{"compound": "Si(100)-(2×1):H with one H on each dimer atom", "system": "etch step (*Si)2(*SiH)SiH + H2O(g) → (*Si)2(*SiH)Si(OH) + H2(g) (H2O replacing H), 1.18 nm² cell", "method": "ωB97M-V//r²SCAN+rVV10 with a CCSD(T) cluster correction", "remark": "r2SCAN+rVV10 missed its lab check on barriers", "activation barrier (from the adsorbed state) [eV]": 1.91, "transition-state energy (relative to the separated reactants) [eV]": 1.66, "reverse barrier (from the adsorbed products) [eV]": 2.27, "overall barrier (largest rise from any state to a later one, desorption included) [eV]": 1.91}